Computed values

Crystal  Symmetry  Theory  Remark  Result
InAlP₂  P3m1, trigonal  DFT (PBE)  -  directionally averaged hole effective mass (harmonic mean) 0.273 mₑ
WPt  P4/mmm, tetragonal  DFT (PBE)  without LO-TO splitting  highest optical phonon frequency at Γ 159 1/cm
YSc2AlN4  P4/mmm  DFT (PBE)  -  mean atomic volume 12 Å³/atom
Hf₂CoNi₃Si₄  C222, orthorhombic  MACE-MPA-0 (machine-learned potential)  -  bulk modulus 167 GPa